Q: What does r²SCAN+U give for KSr2NpO5 (Immm)?
A: The sizes of spin moments (with spin-orbit coupling, Np) is 1.71 μB.

Task: estimate the r2SCAN result for Rb5Np2F12 (C2/m).
Answer: sizes of spin moments (with spin-orbit coupling, Np) 2.90 μB and net spin moment (with spin-orbit coupling) 6.74 μB per formula unit

Task: estimate the r2SCAN result for Sr2ZrOsO6 (C2/m).
Answer: sizes of spin moments (with spin-orbit coupling, Os) 0.92 μB and net spin moment (with spin-orbit coupling) 1.88 μB per formula unit

Q: What does r2SCAN give for Na4InPu3S8 (R-3m)?
A: The sizes of spin moments (with spin-orbit coupling, Pu) is 4.54 μB and the net spin moment (with spin-orbit coupling) is 14.52 μB per formula unit.

Q: What does r²SCAN+U give for Fr2CeCuCl6 (Fm-3m)?
A: The sizes of spin moments (with spin-orbit coupling, Ce) is 0.99 μB and the net spin moment (with spin-orbit coupling) is 0.99 μB per formula unit.

Task: estimate the r²SCAN+U result for TlPuCl6 (R-3).
Answer: sizes of spin moments (with spin-orbit coupling, Pu) 3.10 μB and net spin moment (with spin-orbit coupling) 2.87 μB per formula unit

Task: estimate the r²SCAN+rVV10 result for BaAg2NpBr8 (P-1).
Answer: sizes of spin moments (with spin-orbit coupling, Np) 2.82 μB and net spin moment (with spin-orbit coupling) 2.88 μB per formula unit

Q: What does r2SCAN give for HfFe4B4 (P42/nmc)?
A: The sizes of spin moments (with spin-orbit coupling, Fe) is 0.83 μB.